Computed values

Nb2CN (100) (space group C2/m), 20.0 Å thick | r2SCAN+rVV10 | work function: 3.49 eV
FeB-type HfSi (100), 10.3 Å thick | DFT (PBEsol) | work function: 2.85 eV
ZrHf2CN2 (110) (space group I4mm), 9.1 Å thick | DFT (PBEsol) | work function: 2.59 eV
titanium iridium oxide TiIrO4 (space group P2_1/c), (010) facet, 4.8 Å thick | DFT (PBEsol) | work function: 6.17 eV
rutile-type CrO2 (100), 11.0 Å thick | DFT (PBEsol) | work function: 6.03 eV
NbNiSi (space group F-43m), (110) surface, 3.9 Å film | DFT-LDA | work function: 4.60 eV
Mn-Ni-Al compound MnNiAl (space group P6_3/mmc), (11-20) facet, 8.3 Å thick | DFT (PBE) | work function: 4.72 eV
W2GeSi (space group P-6m2), (11-20) surface, 6.3 Å film | DFT (PBE) | work function: 4.24 eV
Ru-Ir compound RuIr (space group C2/m), (100) facet, 8.8 Å thick | r2SCAN meta-GGA | work function: 5.36 eV
Ni (110), 18.4 Å thick | r2SCAN meta-GGA | work function: 4.29 eV [experiment: work function = 5.04 eV (fcc, single crystal, (110) face, photoemission)]
FeB-type NiY (010), 8.1 Å thick | r2SCAN meta-GGA | work function: 3.43 eV
PtTe, (10-10) film, about 7 Å thick | DFT-LDA | work function: 4.84 eV